Compound  Symmetry  Case  measured  Method  Remark  Result
isolated neutral Mg–Bi diatomic system  -  lowest electronic state found, relative to the separate atoms  -  scalar-relativistic PBE0  not checked against measurements  interaction energy (0.6 Å apart) 849.9 eV; interaction energy (0.7 Å apart) 514.3 eV; interaction energy (0.8 Å apart) 325.0 eV; interaction energy (0.9 Å apart) 206.3 eV
GaN(10-10), with one OH on each top Ga and one H on each top N  -  surface Ga atom (bonded to 4 N; 2.6 Å below the surface's top heavy atom; one of 6 alike)  -  PBEsol ΔSCF on r2SCAN+rVV10 geometries  its lab check passed, but had no case like this; its calibration, in a metal, may not carry over  core-level Ga 2p3/2 binding energy (from the vacuum level, calibrated to one measured line) 1122.13 eV
Pca2₁ HfO2 with 6.25% Al on cation sites, compensated by vacancies on 1.56% of O sites  -  (111) film at -2% biaxial strain, one quasi-random Hf30Al2O63 cell, uniform polarization reversal through the tetragonal structure  -  DFT-LDA  the same calculation in r2SCAN+rVV10 missed its lab check; the polar phase is strongly distorted; the tetragonal structure is distorted; real films switch at far lower fields  intrinsic coercive field from the path's steepest slope (forward) 19.2 MV/cm; intrinsic coercive field from the path's steepest slope (backward) 8.3 MV/cm
Al5Mo  No. 167  off-center Cl on the Mo site  -  RPBE + defect scattering theory  not checked against measurements  residual resistivity in the dilute limit (averaged over directions) 68.4 μΩ cm per at.%
In-Ga-Zn oxide (amorphous, 1:1:4 metal atomic ratio)  -  O atom (bonded to 4 Zn; 3.17 Å from the defect) at interstitial H (charge +1; as a hydroxyl; nearest metals Zn at 2.3 Å, Zn at 2.4 Å, Zn at 2.4 Å, In at 2.5 Å and Zn at 2.6 Å)  -  r2SCAN meta-GGA  not checked against measurements; a learned potential made the glass; includes a lasting rearrangement of the glass; without the cell's charged background, about 0.2 eV higher per unit of positive charge; with the core hole its sign may differ  initial-state O 1s binding-energy shift (relative to its element's mean in the defect-free film) 0.26 eV; initial-state O 1s binding-energy shift (relative to the same atom without the defect) 0.11 eV
amorphous In-Ga-Zn oxide (In:Ga:Zn = 2:1:1)  -  In atom (bonded to 5 O at 2.07 to 2.16 Å), defect-free, quenched sample 6  -  r2SCAN with semicore states  such values missed their lab check, which had only other elements; a learned potential made the glass  quadrupole coupling C_Q of ¹¹⁵In 217 MHz
amorphous In-Ga oxide (In:Ga = 1:5)  -  O atom (bonded to 3 Ga; 3.22 Å from the defect) at an O vacancy holding one H (charge -1; as H on metal; the missing O was bonded to 1 In and 3 Ga; nearest metals Ga at 1.5 Å, Ga at 2.1 Å, Ga at 2.1 Å, In at 2.3 Å and In at 3.5 Å)  -  HSE06 on r2SCAN geometries  such values missed their lab check; a learned potential made the glass; metals trap two of the electrons, and in HSE06 such forms are almost never as stable as charge +1  quadrupole coupling C_Q of ¹⁷O 5.62 MHz
an adlayer of OH on Al-terminated θ-CuAl2(001)  -  1.46 nm² cell  -  RPBE//rev-vdW-DF2  not checked against measurements; the surface itself rearranges; may be far too high, as forms that rebuild the surface were set aside  mean formation energy per adsorbate (13.7 per nm², against H2O(g) and H2(g)) -1.10 eV; mean formation energy per adsorbate (15.1 per nm², against H2O(g) and H2(g)) -1.02 eV
In(CH3)3/AlN(10-10) (clean surface)  -  coverage 1.08 per nm², reacted: split into InCH3 (on N) and 2 × CH3 (on Al), 2 In-C bonds opened  -  RPBE-D3//r2SCAN+rVV10  not checked against measurements; other products may be lower  reactive adsorption energy from the gas (negative if exothermic) -2.58 eV
gas-phase dissociative electron attachment e⁻ + InCl(OMe) → In(OMe)⁻ + Cl  -  -  -  ωB97M-V//ωB97X-D3(BJ)  not checked against measurements  thermochemical threshold energy at 0 K 1.90 eV
β-Si3N4(0001) surface with 6.0 NH2/nm² and 6.0 NH/nm²  -  reaction N-Hf(NH2)2(NEtMe)* + NH3 → N-Hf(NH2)3* + HNEtMe (co-reactant's ligand exchange; following N-H* + Hf(NEtMe)4 → N-Hf(NEtMe)3* + HNEtMe and then N-Hf(NEtMe)3* + NH3 → N-Hf(NH2)(NEtMe)2* + HNEtMe and then N-Hf(NH2)(NEtMe)2* + NH3 → N-Hf(NH2)2(NEtMe)* + HNEtMe; the grafted Hf is bonded to one NH and one NH2 of the surface), 1.50 nm² cell  -  r2SCAN+rVV10  -  zero-point correction to the activation barrier (from the adsorbed state) -0.14 eV; zero-point correction to the transition-state energy (relative to the separated reactants) -0.05 eV; zero-point correction to the adsorption energy before reaction 0.09 eV; zero-point correction to the reaction energy (from the separated reactants to the separated products) 0.07 eV
O vacancy with added NH near the interface of Si4O5N2 on Si(001)  -  0.3 Å into the amorphous Si4O5N2 from interface 1  -  HSE06 hybrid DFT  one site in one model; the passivant doesn't stay bonded at the defect  net spin moment (charge state -1) 1 μB; largest Hirshfeld spin of one atom, on Si (charge state -1) 0.18 μB
Si(100)-(2×1), with one H on each dimer atom  -  reaction Si-H* + AcOH → Si-OAc* + H2 (AcOH = acetic acid), 1.18 nm² cell  -  optB88-vdW//r2SCAN+rVV10  r2SCAN+rVV10 missed its lab check on barriers  activation barrier (from the adsorbed state) 1.12 eV; transition-state energy (relative to the separated reactants) 0.70 eV
an isolated pair of neutral Fe and Hf atoms  -  lowest electronic state found  -  scalar-relativistic r2SCAN  -  energy of the next electron configuration found above the lowest (1.3 Å apart) 0.77 eV; energy of the next electron configuration found above the lowest (1.4 Å apart) 0.87 eV; energy of the next electron configuration found above the lowest (1.8 Å apart) 0.47 eV
bare amorphous InGaZnO4  -  Cl atom (bonded to Ga of the surface) of reacted SiH2Cl2 (split into ClH2Si (on O and Zn) and Cl (on Ga)), coverage 0.86 per nm²  -  r2SCAN+rVV10  one small patch, and a learned potential made the glass; other products may be lower  bond length Cl-Ga (to the surface) 2.14 Å; height above the adsorbate-free surface's top heavy atom -0.1 Å
w-AlN:B with B at 4.17% of cation sites  -  (0001) film at +3% biaxial strain, one quasi-random Al46B2N48 cell, single domain  -  r2SCAN+rVV10  not checked against measurements  elastic constant C11 355 GPa; elastic constant C12 99 GPa; elastic constant C13 107 GPa; elastic constant C33 301 GPa; elastic constant C44 133 GPa
zirconium disilicide (ZrSi2)  No. 63  (021) surface, outer planes as cut: Zr/Zr/Si/Si at depths of 0.0/0.3/0.9/1.3 Å, axes: 3.7 × 14.8 × 3.7 Å  ZrSi2 (Cmcm): work function = 3.9 eV  RPBE//rev-vdW-DF2  not checked against measurements  work function 2.75 eV
hydrogen interstitial in a-Ga2O3  -  180-atom sample no. 1, Fermi level at the conduction band minimum, against ½H2  -  HSE06 (relaxed in HSE06)  a learned potential made the glass; not checked against measurements  formation energy at the most stable site (charge +1) -0.19 eV; formation energy at the most stable site (charge -1, counting only the hydride at -1) 0.27 eV; formation energy at the most stable site (charge -1, as a hydroxyl beside two trapped electrons) 0.00 eV
CuCl adsorbate on Cu(111)  -  -  -  detailed balance with unit sticking on r2SCAN+rVV10//rev-vdW-DF2  the same calculation in rev-vdW-DF2 missed its lab check on binding energies  log10 of the desorption rate constant in s⁻¹ (200 °C) -14.9; log10 of the desorption rate constant in s⁻¹ (300 °C) -9.6; log10 of the desorption rate constant in s⁻¹ (400 °C) -5.9
Se_Ga in free-standing monolayer GaSe  -  -  -  dielectric-dependent range-separated hybrid r2SCAN  such values missed their lab check  transition level above valence band (+1/0) 0.81 eV; transition level below conduction band (+1/0) 2.92 eV; transition level relative to the vacuum level (+1/0) -5.98 eV; transition level above valence band (0/-1) 1.60 eV; transition level below conduction band (0/-1) 2.14 eV; transition level relative to the vacuum level (0/-1) -5.19 eV
isolated neutral Al–Sr diatomic system  -  lowest electronic state found  -  scalar-relativistic r2SCAN  -  energy of the next electron configuration found above the lowest (2 Å apart) 0.30 eV; energy of the next electron configuration found above the lowest (2.2 Å apart) 0.71 eV; energy of the next electron configuration found above the lowest (2.4 Å apart) 1 eV; energy of the next electron configuration found above the lowest (2.6 Å apart) 0.69 eV; energy of the next electron configuration found above the lowest (2.8 Å apart) 0.22 eV
quartz (silicon(IV) oxide)  No. 154  Cd atom occupying a Si lattice site, net spin 1 μB at charge -1 and 0 μB at charge -2  -  HISS  the carrier changes its orbital on the way; from an extrapolated curve; such barriers missed their lab check, and real ones can be far lower  classical capture barrier from the configuration-coordinate curves (hole capture at charge -2) 1.31 eV
reaction Ru(C6H6)(chd)* + O* → Ru(cyclo[CH2CHCHCHCHCH])(C6H6)* + OH* on Ru(0001)  -  chd: 1,3-cyclohexadiene  -  harmonic transition-state theory on optB88-vdW//rev-vdW-DF2  the same calculation in rev-vdW-DF2 missed its lab check on barriers  log10 of the forward rate constant in s⁻¹ (200 °C, per site at unit coverages) -6.2; log10 of the forward rate constant in s⁻¹ (300 °C, per site at unit coverages) -2.9; log10 of the forward rate constant in s⁻¹ (400 °C, per site at unit coverages) -0.5; log10 of the backward rate constant in s⁻¹ (300 °C, per site at unit coverages) -17.4
the transition state of the gas-phase reaction HfCp2Cl2 + SiH3OSiOSiH3 → Hf(SiCl(OSiH3)2)Cp2Cl  -  singlet path; second reactant: a molecular model of a twofold Si, which is a silylene; surface modeled: silica  -  ωB97X-D3(BJ)  -  Hf-Cl distance (breaking bond) 2.53 Å; Hf-Cl Mayer bond order (breaking bond) 0.67; Hf-Si distance (forming bond) 3.18 Å; Hf-Si Mayer bond order (forming bond) 0.43; Si-Cl distance (forming bond) 2.62 Å; Si-Cl Mayer bond order (forming bond) 0.39